DFT results

hexagonal NaNd3GeS7 [P63]
functional: r2SCAN
electron–LO-phonon coupling constant αe: 1.72
electron polaron binding energy: 57 meV
polaronic electron mass: 1.2 m₀
Fröhlich electron-phonon coupling parameter for holes: 2.31
hole-polaron binding energy Eb: 77 meV
polaronic hole mass: 2.5 m₀

cubic HfNH [F-43m], T = 300 K
functional: r2SCAN
median free path of the heat carriers: 110 nm
median group speed of heat-conducting phonon modes: 3.2 km s⁻¹
τ_median of heat-conducting phonons: 28 ps

zinc-blende CdTe
functional: r2SCAN+rVV10
mean αL (1000 K): 4.7 ×10⁻⁶ K⁻¹
mean αL (1300 K): 4.7 ×10⁻⁶ K⁻¹

monoclinic SrMgGe2O6 [C2/c]
functional: r2SCAN
1D u_rms(Sr) at 0 K: 0.040 Å
1D u_rms(Mg) at 0 K: 0.050 Å
1D u_rms(Ge) at 0 K: 0.035 Å
1D u_rms(O) at 0 K: 0.056 Å

tetragonal Zn3CoFe8O16 [P-4m2]
functional: r2SCAN+U
phonon contribution to the Helmholtz free energy (T = 50 K): 65 meV atom⁻¹
phonon contribution to the Helmholtz free energy (T = 100 K): 64 meV atom⁻¹
phonon contribution to the Helmholtz free energy (T = 200 K): 57 meV atom⁻¹
phonon contribution to the Helmholtz free energy (T = 298 K): 42 meV atom⁻¹
phonon contribution to the Helmholtz free energy (T = 600 K): -41 meV atom⁻¹
phonon contribution to the Helmholtz free energy (T = 1000 K): -205 meV atom⁻¹

rhombohedral La2NiCoO6 [R-3]
functional: r2SCAN+U and HSE06
frequency of the most intense IR-active phonon: 584 cm⁻¹
integrated molar absorption coefficient of the strongest IR band: 1962 km/mol
total IR intensity: 8519 km/mol
largest ωLO among the polar modes: 652 cm⁻¹

orthorhombic BaV2O6 [C222], mobile holes (h⁺)
functional: HSE06 + spin-orbit coupling
S (900 K, doping 1e+18 cm⁻³): 777 μV/K
S (900 K, doping 1e+19 cm⁻³): 578 μV/K
S (900 K, doping 1e+20 cm⁻³): 380 μV/K
S (900 K, doping 1e+21 cm⁻³): 185 μV/K

monoclinic NiSb2F8 [C2/c]
functional: r2SCAN+U
remark: without LO-TO splitting
highest optical phonon frequency at Γ: 634 cm⁻¹

1T-TiS2 [P-3m1]
functional: r2SCAN and r2SCAN+rVV10
high-frequency dielectric constant: 16.1
ε_ionic: 91.1
refractive index n: 4.01
birefringence: 1.692
reflectance in the transparent region below the gap: 0.361
high-frequency polarizability α∞: 11.5 Å³ per formula unit
experimental value: electronic permittivity 13.7 (in the basal plane, infrared reflectivity), refractive index 3.79 (at 589 nm, only one index listed)

β-Ag2CdI4 [I-42m]
functional: r2SCAN+rVV10 and r2SCAN
peak electromechanical coupling k² of the shear thickness mode: 10.4 %
maximum effective transverse piezoelectric coefficient e31,f: 0.25 C m⁻²
max. energy harvesting FoM: 1.0 GPa

La7Mo7O30 [R-3], at 300 K
functional: r2SCAN+U
median free path of the heat carriers: 26 nm
median group speed of heat-conducting phonon modes: 2.4 km s⁻¹
τ_median of heat-conducting phonons: 9.1 ps

orthorhombic BaSn2O3 [Imma]
functional: HSE06 + spin-orbit coupling
σ/τ (undoped, 600 K): 3.2e-05 ×10¹⁸ per Ω m s
σ/τ (undoped, 900 K): 0.0036 ×10¹⁸ per Ω m s

γ-TeO2, T = 600 K
functional: r2SCAN
median free path of the heat carriers: 10 nm
median group speed of heat-conducting phonon modes: 2.1 km s⁻¹
τ_median of heat-conducting phonons: 4.9 ps

trigonal AgCoIrF6 [P-31c], T = 300 K
functional: r2SCAN+U
v_median of heat carriers along the axis of smallest κ: 1.1 km s⁻¹
median phonon scattering time for heat-carrying modes in the direction of poorest heat conduction: 7.1 ps

NaOCN [R3m]
functional: r2SCAN
largest ωLO among the polar modes: 2342 cm⁻¹

cubic HoAuSn [F-43m], mobile holes (h⁺)
functional: HSE06
S (900 K, doping 1e+18 cm⁻³): -2 μV/K
S (900 K, doping 1e+19 cm⁻³): 28 μV/K
S (900 K, doping 1e+20 cm⁻³): 171 μV/K
S (900 K, doping 1e+21 cm⁻³): 80 μV/K